DFT results

| Crystal | Symmetry | System | Functional | Remark | Result | measured |
|---|---|---|---|---|---|---|
| ordered In0.75Ga0.25N | P-43m, No. 215 | - | PW91 | - | theoretical band gap 0.00 eV | - |
| NiCuAl | I4mm, No. 107 | - | MACE-MPA-0 (machine-learned potential) | - | lowest optical phonon at the zone centre (negative if imaginary) 187.3 cm⁻¹ | - |
| ordered CdAl1.5Ga0.5Se4 | C2, No. 5 | - | PBEsol | - | mean electron mass 0.17 m_e | - |
| anatase-type zirconium dioxide(1 1 0) slab | - | 5.7 Å slab | PBE | - | electron affinity 2.78 eV | ZrO2 (phase not stated): electron affinity = 2.4 eV |
| YNi2B2C | I4/mmm | neutral Ni vacancy, 30-atom cell, from the pure elements | r2SCAN | doubtful: it includes the strain energy of another functional's geometry | defect formation energy 2.12 eV | - |
| Pt3Au2Cu | - | (100) thin film, thickness ≈ 9 Å, indices referred to the ordered cell, Ni substituted for the outermost Au | PBEsol | - | spin polarisation near the Fermi level -49.75 %; largest spin moment on one atom 0.913 μB | - |
| HfTi2N3 | P-3m1, No. 164 | - | PET-OMat-S (machine-learned potential) | - | volume 10.4 Å³/atom | - |
| Mg5AlZn2 | Amm2, No. 38 | - | SevenNet-l3i5 (machine-learned potential) | - | volume 19.5 Å³/atom | - |
| beta-gallium(III) oxide(0 0 1) slab | C2/m, No. 12 | 16.9 Å slab | r2SCAN | - | surface energy 1.34 J/m2 | - |
| RuNiSi4 | P4/mmm, No. 123 | - | r2SCAN | - | density of states within about 0.2 eV of the Fermi level 0.345 states/eV per atom | - |
| B20 cobalt monosilicide(0 0 1) slab | P213, No. 198 | 6.6 Å slab | LAK | doubtful: it includes the strain energy of another functional's geometry | surface energy 1.91 J/m2 | - |
| YScIn2N4 | R-3m, No. 166 | - | PBEsol | - | hole mass (harmonic mean over directions) 0.603 m_e; shear modulus (Hill average) 96.67 GPa; Young's modulus (Hill average) 246.7 GPa; elastic constant C11 352.1 GPa; elastic constant C12 113.9 GPa | - |